Al3InSb4 in P-43m; DFT (LDA); theoretical band gap 0.91 eV
Co₂NiRuSi₈ in Pmmm, #47, +2.4% shear deformation between [010] and [100]; DFT-PBE; theoretical band gap 0.00 eV
Ge₇Si in P3m1, #156; PBE0; theoretical band gap 1.13 eV
Al₂AsSb in P3m1, #156; DFT-r2SCAN; theoretical band gap 0.69 eV